ordered NiSi<sub>0.25</sub>Ge<sub>0.75</sub> (Pm, no. 6), +3% biaxial strain parallel to (001); DFT-PBE; cell parameter a: 5.511 Å; length of lattice vector b: 3.547 Å; lattice constant c: 5.605 Å; crystallographic density D<sub>x</sub>: 7.285 g/cc; average nearest-neighbor distance: 2.356 Å; min. Ge–1NN distance: 2.362 Å
AlB<sub>3</sub>N<sub>3</sub>P (P3m1, no. 156), under 1.5 GPa; GFN1-xTB (tight binding); density of states N(E) averaged over approximately E<sub>F</sub> ± 0.2 eV: 0.059 states/eV per atom
Ti5TaAl2C4 (P3m1); DFT (r2SCAN); average volume per atom: 13 Å^3/atom
Zn<sub>2</sub>NBr (P3m1, no. 156); vdW-DF-cx (remark: doubtful: the gap is so narrow that the bands may be inverted); hole eff. mass (directional harmonic avg.): 0.136 m_0
YIn<sub>3</sub> (Pm-3m, no. 221), at the lattice parameters of YTl<sub>3</sub>; DFT (r2SCAN); average nearest-neighbor distance: 3.347 Å; average distance from the In site to its 12 nearest neighbors: 3.347 Å
HfZr<sub>2</sub>CN<sub>2</sub> (P3m1, no. 156); PET-OMAD-S (machine-learned potential) (remark: without LO-TO splitting); highest optical phonon frequency at Γ: 602 1/cm
Sr<sub>2</sub>BiTaO<sub>6</sub> (P4/mmm, no. 123); DFT (r2SCAN); cell parameter a: 4.243 Å; lattice constant c: 8.495 Å; crystallographic density D<sub>x</sub>: 7.179 g/cc; average nearest-neighbor distance: 2.230 Å
Ba<sub>3</sub>Zr<sub>2</sub>SnO<sub>9</sub> (Cmmm, no. 65), under 10 GPa; DFT (r2SCAN); electron effective mass m*: 0.85 m_0
ReSnTe<sub>4</sub> (P3m1, no. 156); DFT (LDA) (remark: doubtful: it includes the strain energy of another functional's geometry); heat of formation: 0.2 eV atom⁻¹
sodium ferrite (R-3m, no. 166), magnetic moments reversed on every other (11-20) plane; rev-vdW-DF2; net spin moment: 0.0 μ_B/atom
zinc-blende Si<sub>0.5</sub>Ge<sub>0.5</sub> (F-43m, no. 216); GFN1-xTB (tight binding); Vickers hardness (empirical model): 5.951 GPa; longitudinal sound velocity v<sub>l</sub> (polycrystalline): 5.974 km/s; polycrystalline shear wave velocity: 3.302 km/s; elastic Debye temperature θ<sub>D</sub>: 384.4 K
LaAgTa<sub>2</sub>O<sub>7</sub> (I-4m2, no. 119); hybrid DFT (HSE06); calculated energy gap: 2.6 eV
ordered Ge<sub>0.5</sub>Si<sub>0.5</sub>O<sub>2</sub> (P321, no. 150); DFT (r2SCAN); average volume per atom: 17 Å^3/atom
C14 ZrMn<sub>2</sub> (P6<sub>3</sub>/mmc, no. 194), ε_[11-20] = +1.5%, uniaxial; PET-OMat-S (machine-learned potential); total energy per atom referenced to zero strain: 0.613 meV per atom; uniaxial stress (tension positive): 0.921 GPa
HfZr2TiN4 (Pmm2), +3% biaxial strain in the (001) plane; DFT (r2SCAN); density of states N(E) averaged over approximately E<sub>F</sub> ± 0.2 eV: 0.367 states/eV per atom; total energy per atom referenced to zero strain: 31.35 meV per atom; average in-plane stress (tensile positive): 14.52 GPa
LuCo2P2 (I4/mmm); DFT-PBE; largest local spin magnetic moment μ<sub>spin</sub>: 0.010 Bohr magnetons
Cr<sub>2</sub>MnSb<sub>3</sub> (P-3m1, no. 164), -0.5% biaxial strain parallel to (0001); DFT-PBEsol; average volume per atom: 19 Å^3/atom
B20 NiSi (P213), +2.4% uniaxial strain along [001], other dimensions held; DFT-PBEsol; density of states N(E) averaged over approximately E<sub>F</sub> ± 0.2 eV: 0.337 states/eV per atom; total energy per atom referenced to zero strain: 4.831 meV per atom; uniaxial stress (tension positive): 5.547 GPa
Sc<sub>2</sub>InN<sub>3</sub> (P-3m1, no. 164), ε_[0001] = -1%, uniaxial; DFT (LDA); electron effective mass m*: 0.52 m_0
PbTaP<sub>2</sub>Cl (Ima2, no. 46); DFT-PBEsol; average volume per atom: 22 Å^3/atom
SnGeSeTe, isolated sheet, uniaxial ε = -1.6% along the shortest lattice translation; rev-vdW-DF2 (remark: doubtful); EA: 3.6 eV
Pb3Ti2SnO9 (Pm); hybrid DFT (HSE06); calculated energy gap: 3.5 eV
MgGa2As2 (Cmmm); PET-OMAD-S (machine-learned potential); average volume per atom: 20 Å^3/atom
C54-titanium disilicide, under 4 GPa; DFT-PBE; density of states N(E) averaged over approximately E<sub>F</sub> ± 0.2 eV: 0.358 states/eV per atom
B<sub>2</sub>NP (P-4m2, no. 115); MACE-MPA-0 (machine-learned potential) (remark: doubtful: it relaxed to a cell whose proportions differ from the given one's by over 8%); bulk elastic modulus: 167 GPa
WMoCuAl<sub>5</sub> (P4/mmm, no. 123), -1.6% biaxial strain parallel to (001); DFT-PBE; average volume per atom: 14 Å^3/atom
InGaTe2 (P-6m2), -0.8% biaxial strain in the (0001) plane; PBE+D3(BJ); average volume per atom: 32 Å^3/atom
La<sub>2</sub>CoO<sub>4</sub> (I4/mmm, no. 139); DFT-PBEsol; net spin moment: 0.2 μ_B/atom
manganese titanate (R3c, no. 161), -3% biaxial strain parallel to (0001); DFT-PBE (remark: doubtful); hole eff. mass (directional harmonic avg.): 4.567 m_0
ordered Mg<sub>0.125</sub>Zn<sub>0.875</sub>O (R3m, no. 160); DFT (LDA); hole eff. mass (directional harmonic avg.): 0.452 m_0
NbSiC<sub>2</sub> (P6<sub>3</sub>mc, no. 186), under 20 GPa; DFT-PBEsol; density of states N(E) averaged over approximately E<sub>F</sub> ± 0.2 eV: 0.401 states/eV per atom
TiCu<sub>2</sub>Al (P4/mmm, no. 123); DFT-PBE; bulk elastic modulus: 125 GPa